{"formula": "Sc/Ta co-doped tetragonal HfO2 (P42/nmc) with 12.5% Sc and 12.5% Ta on the cation sites", "case": "unstressed, disorder represented by a single Hf24Sc4Ta4O64 quasirandom cell", "xc": "HSE06 on r²SCAN+rVV10 geometries", "remark": "not checked against measurements; the tetragonal cell is distorted, and is tetragonal only on average", "highest filled level relative to the polar Pca21 phase's (aligned at the anions) [eV]": -0.07, "lowest empty level relative to the polar Pca21 phase's (aligned at the anions) [eV]": 0.14}
{"formula": "the transition state of the gas-phase ligand exchange SiH2Cl2 + Zn(C2H5)2 → SiH2ClCH2CH3 + Zn(C2H5)Cl", "case": "singlet path", "xc": "ωB97X-D3(BJ)", "Zn-Cl distance (forming bond) [Å]": 2.59, "Zn-Cl Mayer bond order (forming bond)": 0.26}
{"formula": "first activated complex formed as HF splits the silicon–germanium bond of SiH3-GeH3 (a cluster mimicking SiGe) in aqueous solution", "case": "3 further explicit waters, etchant at 1 mol/L, associative path; at this point: Si-F forms and 2 H transfers", "xc": "ωB97M-V/SMD//B3LYP-D4", "Si-Ge Wiberg bond order (bond to the leaving group)": 0.80, "intrinsic atomic orbital charge on the central Si [e]": 0.72, "intrinsic atomic orbital charge on the leaving Ge [e]": 0.03, "Si-F Wiberg bond order (forming bond)": 0.31}
{"formula": "(710) symmetric tilt boundary with a Σ25 misorientation about [001] in BCC iron", "xc": "DFT (PBEsol)", "remark": "not checked against measurements", "work of separation [J/m²]": 4.91}
{"formula": "bare ruthenium(0001) versus amorphous HfO2, OH coverage 6.7 nm⁻²", "case": "initial uptake of (cyclopentadienyl)tris(dimethylamido)hafnium after the inhibitor 1,3-dimethylimidazol-2-ylidene (100 Pa; a full layer wherever it stays), precursor partial pressure 10 Pa", "xc": "transition-state theory on rev-vdW-DF2//r²SCAN+rVV10 (no better than guessing on published processes)", "remark": "this method missed its lab check on sticking probabilities; first steps on ideal surfaces, not a film's selectivity; one patch of a glass that a learned potential made; the limits are for a further step that takes 1 s or no time; this approach missed its lab check on selectivity; uptake on Ru(0001) may be too low", "lower limit of log10 of the uptake rate on Ru(0001) over that on HfO2 (150 °C)": -49.3, "upper limit of log10 of the uptake rate on Ru(0001) over that on HfO2 (150 °C)": -45.5}
{"formula": "Pt_6 cluster on the clean GaN(10-10) surface", "case": "most stable configuration found, no reaction with the surface", "xc": "HSE06+D3(BJ)//r²SCAN+rVV10", "remark": "the same calculation in r2SCAN+rVV10 missed its lab check; a larger cell may hold a lower, longer shape", "binding energy per atom against isolated adatoms (positive if bound) [eV]": 0.82, "binding energy per atom against free atoms (positive if bound) [eV]": 4.63, "energy to split into adsorbed clusters of 4 and 2 atoms [eV]": 2.09}
{"formula": "melt-quenched amorphous InGaZnO4 (quench rate 270 K/ps)", "case": "O vacancy (charge +1; the missing O was bonded to 2 Ga and 1 Zn; nearest metals Ga at 1.8 Å, Ga at 2.0 Å, Zn at 2.5 Å, Zn at 3.1 Å and In at 3.3 Å)", "xc": "DFT (r2SCAN)", "remark": "not checked against measurements; a learned potential made the glass; this form is never the stable one in HSE06", "standard deviation of the whole ESR pattern from In, Ga and H hyperfine splittings [mT]": 50.3, "standard deviation of the whole ESR pattern from In, Ga and H hyperfine splittings (without the nucleus that adds most) [mT]": 34.7, "participation ratio of the spin (as a share of a cell of about 170 atoms)": 0.057}
{"formula": "clean Si(100)-p(2×2) with buckled dimers", "case": "band of the twist of CH2 bonded to C and N (mixed with the wag of CH2 bonded to C and N; 4 modes per cell) at the reacting site after the step Hf(NEtMe)4 → Hf(NEtMe)3* + NEtMe*, in-plane cell area of 1.2 nm²", "xc": "DFT (PBEsol)", "remark": "not checked against measurements; the product may have lower forms; rough, from few k-points", "infrared intensity (per cell, summed over both in-plane directions) [km/mol]": 66}
{"formula": "Sc-doped wurtzite GaN with Sc on 50% of cation sites", "case": "(0001)-oriented film at -2% biaxial strain, single Ga24Sc24N48 special quasirandom structure, monodomain", "xc": "r²SCAN+rVV10", "remark": "not checked against measurements", "elastic constant C11 [GPa]": 275, "elastic constant C12 [GPa]": 156, "elastic constant C13 [GPa]": 135, "elastic constant C33 [GPa]": 203, "elastic constant C44 [GPa]": 68}
{"formula": "gas-phase dipolar dissociation e⁻ + Pd(CO)2 → Pd(CO)⁻ + CO⁺ + e⁻", "xc": "CCSD(T)//ωB97X-D3(BJ)", "remark": "not checked against measurements", "thermochemical threshold energy at 0 K [eV]": 14.85}
{"formula": "8-formula-unit SrTiO3 perovskite supercell with 4 Ba substituted for Sr", "case": "one quasi-random cell, (110) film at +2% biaxial strain, space group Cc, pseudocubic axes a ≤ b", "xc": "DFT (PBEsol)", "remark": "the same calculation in PBEsol on the r2SCAN+rVV10 structure missed its lab check; for one orientation of the dopants", "optical permittivity along a": 5.91, "optical permittivity along b": 5.91, "optical permittivity along c": 5.64}
{"formula": "free pair of neutral carbon and copper atoms", "case": "most stable electronic state found, E = 0 for the dissociated atoms", "xc": "scalar-relativistic PBE0", "remark": "not checked against measurements", "interaction energy (1.5 Å apart) [eV]": -1.404}
{"formula": "gas-phase dissociative ionization e⁻ + RhCp(CO)(OH2) → RhCp(OH2) + CO⁺ + 2 e⁻", "xc": "r²SCAN-D4//ωB97X-D3(BJ)", "remark": "not checked against measurements", "thermochemical threshold energy at 0 K [eV]": 16.31}
{"formula": "unsupported (100) nanosheet comprising 6 cationic layers of orthorhombic Pca21-Hf0.5Zr0.5O2", "case": "c as the polar axis, Hf layers alternating with Zr layers, each surface carrying 2 adsorbed HCl per 26 Å²", "xc": "r²SCAN+rVV10", "remark": "not checked against measurements; sensitive to the arrangement of H", "vacuum level at the polarization's positive face minus that at its negative face [eV]": -0.24, "change in ionisation energy from the bare film (from the bulk band edge, mean of both faces) [eV]": 0.93}
{"formula": "one Sb interstitial in organosilicate glass (SiCOH) with one CH3 per Si", "case": "defect charge 0, energetically preferred site of each cell, arithmetic mean over cells", "xc": "DFT (r2SCAN)", "remark": "not checked against measurements; the glass is a bond-switching model", "solution energy (against bulk Sb) [eV]": 2.11, "solution energy (against a free Sb atom) [eV]": -0.43}
{"formula": "saturated AlN(10-10) with one Al–NH2 bond per topmost Al and one N–H bond per topmost N", "case": "band of the Al-N stretch of NH2 bonded to Al (mixed with the motion of the slab's own bonds; the lower in wavenumber of 2 such; 2 modes per cell) at the reacting site before the step N-H* + Hf(NMe2)4 → N-Hf(NMe2)3* + HNMe2, in-plane cell area of 0.9 nm²", "xc": "rev-vdW-DF2", "remark": "not checked against measurements", "infrared intensity (per cell, field normal to the surface) [km/mol]": 0.6}
{"formula": "non-crystalline ZrO2", "case": "reaction Zr-O + H2 → Zr-H + H-O of one molecule with one Zr-O bond, before the molecule arrives, at one 2.01 Å bond selected for its low-energy transition state, attacked Zr coordinated to 7 O, leaving O to 2 Zr at 150° to that bond", "xc": "r²SCAN+rVV10", "remark": "a learned potential made the glass", "Bader charge of the attacked Zr [e]": 2.67, "Bader charge of the leaving O [e]": -1.24}
{"formula": "Rh2B", "sg": "No. 62", "case": "structure optimized with r2SCAN, axes chosen so that c > a > b", "xc": "LAK", "mean Fermi velocity [×10⁵ m/s]": 2.82}
{"formula": "bismuth adatom on a single layer of InSe in vacuum, with no substrate", "xc": "rev-vdW-DF2", "remark": "not checked against measurements", "binding energy of the free neutral atom to the sheet (positive if bound) [eV]": 0.39}
{"formula": "third transition state in the aqueous cleavage of the Si-N bond of Si(OH)3-NHSiH3 (a cluster model of silicon nitride) by HF2⁻ with NH4⁺", "case": "3 further explicit waters, etchant at 1 mol/L, its parts already together, associative path; at this point: Si-N breaks", "xc": "B3LYP-D4/C-PCM", "Si-N distance (bond to the leaving group) [Å]": 2.942, "magnitude of the imaginary frequency [cm-1]": 97}
{"formula": "single Rh adatom at an Sn-substituted A-type step of Rh(111), with every second edge atom replaced by Sn", "xc": "r²SCAN+rVV10", "remark": "this method missed its lab check on barriers; the slab's magnetism may be an artefact; the added element's arrangement is assumed", "hopping barrier on the upper terrace [eV]": 0.094, "hopping barrier along the step's foot [eV]": 0.656, "barrier for descending the step by a hop, from its upper edge [eV]": 0.859, "Ehrlich-Schwoebel barrier by a hop (descent saddle less terrace saddle) [eV]": 0.810, "barrier for descending the step by exchange, from its upper edge [eV]": 0.137, "Ehrlich-Schwoebel barrier by exchange (descent saddle less terrace saddle) [eV]": 0.088}
{"formula": "Ru(0001)-p(2×2)-O (θ = 1/4, hcp sites)", "case": "surface Ru atom (bonded to O and 9 Ru, and to 2 C and W of the adsorbate; 0.9 Å below the adsorbate-free surface's top heavy atom) beside reacted W(CO)6 (split into C5O5W (on Ru) and CO (on Ru)), surface coverage 0.99 nm⁻²", "xc": "RPBE ΔSCF on r²SCAN+rVV10 geometries", "remark": "its lab check passed, but had no case like this; other products may be lower", "core-level Ru 3d5/2 binding energy (from the Fermi level, calibrated to one measured line) [eV]": 280.13, "core-level Ru 3d5/2 binding-energy shift (relative to the substrate's own line) [eV]": 0.13}
{"formula": "bare Mo(110) surface", "case": "Mo(CO)6 adsorbed on a full inhibitor layer of pivalic acid (bound by tBuCOOH → C5H9O* + O* + ½ H2; 2.6 per nm²), supercell area 1.54 nm², p_gas = 10 Pa", "xc": "transition-state theory on r²SCAN+rVV10", "remark": "not checked against measurements; with estimated vibrations", "log10 of the equilibrium fractional coverage by the intact molecule, ignoring reactions (250 °C)": -9.0}
{"formula": "polar o-ZrO2 with 6.25% of the cations replaced by Ge", "case": "(111)-oriented film at 0% epitaxial strain, biaxial, one Zr30Ge2O64 special quasirandom structure, uniform switching through the t-phase", "xc": "HSE06 on r²SCAN+rVV10 geometries", "remark": "not checked against measurements", "switching barrier [meV per formula unit]": 17.3}